barium yttrium oxide (Ba₃Y₄O₉) (R3, no. 146), substitutional La on the Y site (LaY) (site 2 of 4), site fraction 1/8
functional: PBEsol
lattice constant a: 6.084 Å
unit cell dimension c: 25.44 Å
average distance from the impurity site to the 6 nearest atoms: 2.427 Å
change in average atomic volume: 1.799 %

Zr8C5N3 (R-3m), P substituting for C (site 1 of 3), 20% P
functional: r2SCAN
lattice constant a: 6.708 Å
unit cell dimension c: 16.49 Å
average distance from the impurity site to the 6 nearest atoms: 2.474 Å
change in average atomic volume: 5.360 %

Ta2WMoN4 (P3m1), O substituting for N (next to 6 Ta), 1 in 16
functional: r2SCAN
lattice constant a: 2.878 Å
unit cell dimension c: 11.66 Å
average distance from the impurity site to the 6 nearest atoms: 2.260 Å
change in average atomic volume: 0.121 %

Ru-Co-Ag-Al compound Ru₂CoAgAl₄ (R3̄m, no. 166), neutral Ru antisite on the Ag site (RuAg), 32-atom host supercell
functional: HSE06
DOS within ~0.4 eV of E_F: 0.169 states/eV per atom

lead cadmium sulfide (Pb₅CdS₆) (C2/m, no. 12), (010)-oriented surface, 18.5 Å slab
functional: r2SCAN+rVV10
ionization potential (IP): 4.60 eV

Mg-Sc-Ir compound MgSc₂Ir (Fm3̄m, no. 225)
functional: PBEsol
DOS within ~0.4 eV of E_F: 0.668 states/eV per atom

In₆P₄SbAs (C222, no. 21)
functional: PBEsol
compression modulus: 59 GPa

Tl5BiTe4, (110) film, about 9 Å thick (on the ordered crystal's own axes)
functional: HSE06
CBM depth below vacuum: 3.47 eV